Computed values

With HSE03, we obtain for Ga3B2NP4 in R3m, No. 160 a computed E_gap of 0.22 eV. Calculations on AlBN2 in P-4m2, No. 115 (pressurized to 6 GPa) with HSE06 yield a computed minimum direct band gap of 4.522 eV. Calculations on Sr2BN2I in R-3m, No. 166 with BEEF-vdW (remark: doubtful) yield a reciprocal of the direction-averaged inverse hole effective mass of 3.888 mₑ. Calculations on SnInCa2 in P4/mmm, No. 123 with OFR2 yield an atomic volume of 27.0 A^3/atom.